First-principles data

Crystal	Space group	Case	Theory	Result
palladium gold telluride Pd3AuTe8	C2/m	-	rev-vdW-DF2	DOS within ~0.4 eV of EF 0.494 states/eV per atom
ordered Hf2Ga0.5Al0.5N	P-6m2	neutral antisite Ga on the Al sublattice (GaAl), periodic cell with 32 atoms	PBEsol	DOS within ~0.4 eV of EF 0.321 states/eV per atom
Sr3CaMgIn3	R3m	-	r2SCAN+SOC	DOS within ~0.4 eV of EF 0.550 states/eV per atom
Nb8V	C2/m	-	optPBE-vdW	DOS within ~0.4 eV of EF 1.442 states/eV per atom
body-centered cubic vanadium metal	-	substitutional Ni atom (Ni_V), 1 out of 32	HISS	DOS within ~0.4 eV of EF 1.025 states/eV per atom
intermetallic RuCo6Rh2	Immm	-	r²SCAN	DOS within ~0.4 eV of EF 1.548 states/eV per atom
L12 NbRu3	-	Co substitutional on Ru (CoRu), 16.7% Co-doped	PBEsol	DOS within ~0.4 eV of EF 1.103 states/eV per atom
intermetallic Mg4LaY	F-43m	-	rVV10	DOS within ~0.4 eV of EF 1.063 states/eV per atom
ordered In0.4Ga0.6Sb	F222	Sn substitutional on Sb (SnSb) (next to 4 Ga and 2 Sb), 1 out of 15	AM05	DOS within ~0.4 eV of EF 0.410 states/eV per atom
SiGe2Sb3Te9	Cm	-	r2SCAN+rVV10	DOS within ~0.4 eV of EF 0.440 states/eV per atom
barium niobium oxide BaNb4O6	P4/mmm	-	optB86b-vdW	DOS within ~0.4 eV of EF 0.267 states/eV per atom
intermetallic Hf6Fe5Ni	Immm	-	HSEsol	DOS within ~0.4 eV of EF 0.396 states/eV per atom
intermetallic MoCo2Al	Fm-3m	neutral antisite Co on the Mo sublattice (CoMo), periodic cell with 32 atoms	PBEsol	DOS within ~0.4 eV of EF 0.950 states/eV per atom; near-EF spin polarization -5.34 %; maximum local spin moment 1.646 μB
scandium ruthenium germanide Sc6Ru5Ge	Immm	neutral antisite Sc on the Ru sublattice (ScRu) (site 2 of 3), periodic cell with 24 atoms	r²SCAN	DOS within ~0.4 eV of EF 0.438 states/eV per atom
FeCo7Ni2	P-1	-	r²SCAN	DOS within ~0.4 eV of EF 0.858 states/eV per atom; near-EF spin polarization -70.19 %; maximum local spin moment 2.959 μB
intermetallic BaGa4Al3	P4/mmm	Zn substitutional on Al (ZnAl) (8-fold site), 8.33% Zn-doped	PBEsol	DOS within ~0.4 eV of EF 0.286 states/eV per atom